Calculated properties

BiMnO3 [C2/c] | r2SCAN+U | ΔE_f -1.68 eV per atom
TlOs(SO4)2 [C2/m] | DFT-r2SCAN | ΔE_f -1.19 eV per atom
CaFe2Al9 [P6/mmm] | DFT-r2SCAN | ΔE_f -0.23 eV per atom
C8H12Cl4N4S2Zn [P-1] | r2SCAN+rVV10 | ΔE_f -0.34 eV per atom
YCu2AlSi [I4mm] | DFT-r2SCAN | ΔE_f -0.53 eV per atom
Li7N2At [R3m] | DFT-r2SCAN | ΔE_f -0.61 eV per atom
RbNpVO6 [C2] | r2SCAN+U | ΔE_f -2.63 eV per atom
LiPdF3 [Immm] | DFT-r2SCAN | ΔE_f -2.05 eV per atom